Simulation summary

| Crystal | Space group | Functional | Result |
|---|---|---|---|
| Sr3Au4Zn4 | Immm, no. 71 | r2SCAN meta-GGA | ε″ (interband, 0.5 eV) 107; ε″ (interband, 0.75 eV) 49; ε″ (interband, 1 eV) 25; ε″ (interband, 1.25 eV) 16; ε″ (interband, 1.5 eV) 16; ε″ (interband, 2 eV) 11 |
| Sc6GaTe5 | C2/m | r2SCAN+rVV10 | ε″ (interband, 0.5 eV) 15; ε″ (interband, 0.75 eV) 7.7; ε″ (interband, 1 eV) 5.4; ε″ (interband, 1.25 eV) 8.5; ε″ (interband, 1.5 eV) 12; ε″ (interband, 2 eV) 9.5 |
| MgTi5Rh6 | Immm, no. 71 | r2SCAN meta-GGA | ε″ (interband, 3 eV) 23; ε″ (interband, 5 eV) 12 |
| Sc3Se4 | C2/m, no. 12 | r2SCAN meta-GGA | ε″ (interband, 0.5 eV) 5.0; ε″ (interband, 0.75 eV) 4.9; ε″ (interband, 1 eV) 2.7; ε″ (interband, 1.25 eV) 1.3; ε″ (interband, 1.5 eV) 1.1; ε″ (interband, 2 eV) 0.84 |
| AgAl3 | R-3m, no. 166 | r2SCAN meta-GGA | ε″ (interband, 3 eV) 11; ε″ (interband, 5 eV) 2.1 |
| TlGaGeTe3 | Cmcm | r2SCAN+rVV10 | ε″ (interband, 3 eV) 26; ε″ (interband, 5 eV) 7.4 |
| HfCu3Zn | P21/m, no. 11 | r2SCAN meta-GGA | ε″ (interband, 3 eV) 11; ε″ (interband, 5 eV) 8.4 |
| Zr4AsP2 | Cmcm, no. 63 | r2SCAN meta-GGA | ε″ (interband, 3 eV) 11; ε″ (interband, 5 eV) 9.7 |
| ZrNb3 | Immm, no. 71 | r2SCAN meta-GGA | ε″ (interband, 3 eV) 17; ε″ (interband, 5 eV) 15 |
| BaCu3Zn2 | Cmcm, no. 63 | r2SCAN meta-GGA | ε″ (interband, 3 eV) 7.8; ε″ (interband, 5 eV) 4.0 |
| LaCu3In2 | Cmmm, no. 65 | r2SCAN meta-GGA | ε″ (interband, 0.5 eV) 55; ε″ (interband, 0.75 eV) 38; ε″ (interband, 1 eV) 26; ε″ (interband, 1.25 eV) 25; ε″ (interband, 1.5 eV) 24; ε″ (interband, 2 eV) 17 |
| Zr4NbN4 | I4/m | r2SCAN meta-GGA | ε″ (interband, 3 eV) 11; ε″ (interband, 5 eV) 4.9 |
| Co4Pt5 | I4/mmm, no. 139 | r2SCAN meta-GGA | ε″ (interband, 3 eV) 12; ε″ (interband, 5 eV) 5.7 |
| BaSrAg2 | Fm-3m, no. 225 | r2SCAN meta-GGA | ε″ (interband, 0.5 eV) 78; ε″ (interband, 0.75 eV) 16; ε″ (interband, 1 eV) 6.7; ε″ (interband, 1.25 eV) 4.3; ε″ (interband, 1.5 eV) 4.5; ε″ (interband, 2 eV) 7.2 |
| Ta2NbRu | Fm-3m, no. 225 | r2SCAN meta-GGA | ε″ (interband, 3 eV) 21; ε″ (interband, 5 eV) 15 |
| Rh2Pt3Cu | P4/mmm, no. 123 | r2SCAN meta-GGA | ε″ (interband, 3 eV) 13; ε″ (interband, 5 eV) 4.6 |
| Ca12PtZn6 | Im-3, no. 204 | r2SCAN meta-GGA | ε″ (interband, 0.5 eV) 100; ε″ (interband, 0.75 eV) 50; ε″ (interband, 1 eV) 28; ε″ (interband, 1.25 eV) 18; ε″ (interband, 1.5 eV) 16; ε″ (interband, 2 eV) 7.7 |
| Y10RuAl3 | P63/mmc, no. 194 | r2SCAN meta-GGA | ε″ (interband, 0.5 eV) 63; ε″ (interband, 0.75 eV) 45; ε″ (interband, 1 eV) 37; ε″ (interband, 1.25 eV) 26; ε″ (interband, 1.5 eV) 24; ε″ (interband, 2 eV) 20 |
| Ca2ZnGa | Amm2 | r2SCAN meta-GGA | ε″ (interband, 0.5 eV) 45; ε″ (interband, 0.75 eV) 30; ε″ (interband, 1 eV) 29; ε″ (interband, 1.25 eV) 30; ε″ (interband, 1.5 eV) 24; ε″ (interband, 2 eV) 10 |
| Mn5Al | Cmmm, no. 65 | r2SCAN meta-GGA | ε″ (interband, 3 eV) 14; ε″ (interband, 5 eV) 8.0 |
| BaPt5Ge2 | Immm | r2SCAN meta-GGA | ε″ (interband, 3 eV) 10; ε″ (interband, 5 eV) 6.0 |
| La3Rh2 | P-3m1, no. 164 | r2SCAN meta-GGA | ε″ (interband, 0.5 eV) 45; ε″ (interband, 0.75 eV) 33; ε″ (interband, 1 eV) 26; ε″ (interband, 1.25 eV) 23; ε″ (interband, 1.5 eV) 19; ε″ (interband, 2 eV) 19 |
| La2AuAl | P21/m, no. 11 | r2SCAN meta-GGA | ε″ (interband, 0.5 eV) 54; ε″ (interband, 0.75 eV) 40; ε″ (interband, 1 eV) 35; ε″ (interband, 1.25 eV) 32; ε″ (interband, 1.5 eV) 26; ε″ (interband, 2 eV) 19 |
| Sr3Al11 | Immm, no. 71 | r2SCAN meta-GGA | ε″ (interband, 0.5 eV) 80; ε″ (interband, 0.75 eV) 57; ε″ (interband, 1 eV) 36; ε″ (interband, 1.25 eV) 32; ε″ (interband, 1.5 eV) 28; ε″ (interband, 2 eV) 28 |
| AgPt2Se4 | Fd-3m, no. 227 | r2SCAN meta-GGA | ε″ (interband, 3 eV) 11; ε″ (interband, 5 eV) 4.6 |
| CuRhO3 | Cmmm, no. 65 | r2SCAN+U | ε″ (interband, 3 eV) 5.4; ε″ (interband, 5 eV) 6.3 |
| TbFe4Al9Si6 | P42/nmc | r2SCAN meta-GGA | ε″ (interband, 3 eV) 26; ε″ (interband, 5 eV) 16 |
| Ga3Bi | P4mm, no. 99 | r2SCAN meta-GGA | ε″ (interband, 3 eV) 15; ε″ (interband, 5 eV) 3.1 |
| Sr3Mn2O5Cl2 | I4/mmm | r2SCAN+U | ε″ (interband, 3 eV) 0.86; ε″ (interband, 5 eV) 1.3 |
| Fe3Ni4Al | I4/mmm, no. 139 | r2SCAN meta-GGA | ε″ (interband, 0.5 eV) 37; ε″ (interband, 0.75 eV) 28; ε″ (interband, 1 eV) 23; ε″ (interband, 1.25 eV) 20; ε″ (interband, 1.5 eV) 20; ε″ (interband, 2 eV) 25 |
| LaYAl6 | R3m | r2SCAN meta-GGA | ε″ (interband, 0.5 eV) 57; ε″ (interband, 0.75 eV) 34; ε″ (interband, 1 eV) 37; ε″ (interband, 1.25 eV) 39; ε″ (interband, 1.5 eV) 38; ε″ (interband, 2 eV) 31 |
| VCrMnSi | F-43m, no. 216 | r2SCAN meta-GGA | ε″ (interband, 3 eV) 29; ε″ (interband, 5 eV) 11 |